Simulation summary

formula	space group	case	theory	remark	result
the gas-phase abstraction Al(CH3)2Cl + CH3 → Al(CH2)(CH3)Cl + CH4	-	-	ωB97X-D3(BJ)	-	Hirshfeld atomic charge of aluminum in product 1 0.55 e; newly formed C–H bond distance in product 2 1.10 Å; Mayer bond order of the new C-H bond in the second product 1.00; Hirshfeld charge at the C center of the second product -0.17 e
gaseous MoOCl4	-	name: tetrachlorooxomolybdenum	ωB97M-V without VV10//ωB97X-D3(BJ)	not checked against measurements	mean static electronic polarizability ⟨α⟩ 16.2 Å3
Zn and Hf co-doped wurtzite AlN (8.33% and 8.33% of cation sites, respectively)	-	zero external stress, random alloy modelled by one Al<sub>40</sub>Zn<sub>4</sub>Hf<sub>4</sub>N<sub>48</sub> SQS	r2SCAN	-	static k value perpendicular to the c-axis at fixed strain 8.58; clamped static relative permittivity along the c axis 11.41
the reactant complex of the gas-phase ligand exchange Ir(EtCp)(chd) + AlH3 → IrH(chd) + AlH2(EtCp)	-	singlet; chd: 1,3-cyclohexadiene	ωB97M-V//ωB97X-D3(BJ)	not checked against measurements	ΔH_298 with respect to the isolated reactants -52.9 kJ mol⁻¹
Al<sub>3</sub>Sc	Pm-3m, cubic	vacancy-mediated lanthanum diffusion, replacing aluminum, with an aluminum-site vacancy as its partner	optB86b-vdW on r²SCAN geometries	not checked against measurements	E<sub>b</sub>(solute–vacancy), with E<sub>b</sub> > 0 for attraction 1.41 eV
amorphous SiO<sub>2</sub> with a surface Si-CH<sub>3</sub> density of 4.1 nm⁻²	-	O atom (in C7H6O; bonded to C, and to Si of the surface) of reacted benzaldehyde (turned into C8H9O (with CH3 from the slab, on Si)), coverage 0.69 × 10¹⁴ cm⁻²	HSE06 ΔSCF on r²SCAN+rVV10 geometries	its lab check passed, but had no case like this; one small patch, and a learned potential made the glass; other products may be lower	oxygen 1s ionisation energy referred to the adsorbate-free surface's vacuum level after calibration against a single measured line 536.79 eV; O 1s core-level shift with respect to the substrate line -0.49 eV
bare copper(100)	-	reaction SiMe3(NMe2) → SiMe3* + NMe2* (SiMe3(NMe2) = (dimethylamino)trimethylsilane), slab cell with a surface area of 1.01 nm²	r²SCAN+rVV10	this method missed its lab check on barriers; a lower path may exist	E<sub>a</sub> from the adsorbed state 1.70 eV; energy of the transition state with respect to the separated reactants 0.62 eV
amorphous Al<sub>2</sub>O<sub>3</sub> with an orthorhombic HfO<sub>2</sub>(100) overlayer	-	O atom (bonded to 3 Al at 1.79 to 1.96 Å; 4.6 Å into the amorphous Al2O3 from the interface) in a stack	PBEsol ΔSCF on HSE06 geometries	atoms' shifts narrowly missed their lab check; one small model of the interface; the band offset between the layers probably has the wrong sign	O 1s binding energy shift with respect to the average peak position within the orthorhombic HfO<sub>2</sub> 0.59 eV; initial-state part of the O 1s shift (relative to the mean line inside the orthorhombic HfO2) -0.28 eV; final-state (screening) part of the O 1s shift (relative to the mean line inside the orthorhombic HfO2) 0.87 eV
tetragonal GeO<sub>2</sub>	-	hydrogen in an interstitial position (H<sub>i</sub>), charge +1, Cs symmetry, local vibrational mode: the 3rd highest of 4, a bend or wag of H across its bond to O	RPBE at r²SCAN's lattice	-	ν<sub>harm</sub> 959 cm^-1
tetragonal (P42/nmc) Hf0.5Zr0.5O2 with Ge on 6.25% of the cation sites and uncompensated vacancies on 1.56% of the O sites	-	stress-free, one quasi-random Hf15Zr15Ge2O63 cell	r²SCAN+rVV10	this method missed its lab check; the tetragonal cell is distorted, and is tetragonal only on average; functionals disagree widely	mean static relative permittivity at constant strain 42.5; minimum principal static dielectric constant (clamped, constant strain) 20.5; ε<sub>2</sub>^S (static, ε<sub>1</sub>^S ≤ ε<sub>2</sub>^S ≤ ε<sub>3</sub>^S, principal values) 39.8; greatest principal value of the static relative permittivity tensor at zero strain change 67.1
Ca-doped wurtzite ZnO with Ca on 25% of cation sites	-	(0001) growth plane, 0% biaxial strain, disorder represented by a single quasi-random Zn<sub>36</sub>Ca<sub>12</sub>O<sub>48</sub> supercell	PBEsol	not checked against measurements	lattice constant a 3.365 Å; c-axis lattice parameter 5.239 Å
SiCl<sub>4</sub> on clean anatase TiO<sub>2</sub>(101)	-	coverage 0.86 per nm², reacted: split into SiCl3 (on O and Ti) and Cl (on Ti), 1 Si-Cl bond opened	HSE06-D3//r²SCAN+rVV10	not checked against measurements; other products may be lower	energy change on reactive adsorption of the gas-phase molecule (negative if exothermic) -1.81 eV